DFT results

1. initially clean Ge(100)-p(2×2) with buckled dimers after adsorption of 12.5 Br atoms per nm², removal of one surface atom as GeBr4(g), 1.28 nm² cell: HSE06//r2SCAN+rVV10 (remark: not checked against measurements; a rebuilt layer, which a real surface needn't reach; an upper bound) lowest removal energy found among the sites, with any ligands supplied by the surface 0.94 eV